Calculated properties

| formula | symmetry | functional | remark | average distance from Sr to its 10 nearest neighbors [angstrom] |
|---|---|---|---|---|
| SrO4 | P2/m | DFT (PBEsol) | doubtful: a reported test of magnetic order or of stability may not show what is said of it | 2.579 |